Calculated properties

| Compound | Case | Functional | Remark | Et − Ev (+2/+1), a-InGaZnO4 [eV] |
|---|---|---|---|---|
| C replacing O, with added F, close to the interface of the a-SiO2/a-InGaZnO4 heterostructure, model no. 2 | within non-crystalline InGaZnO4, 2.0 Å from interface no. 1 | HISS | one site in one model; a metastable level in HSE06; includes a wider rearrangement of the stack; the same calculation in HSE06 missed its lab check | 2.53 |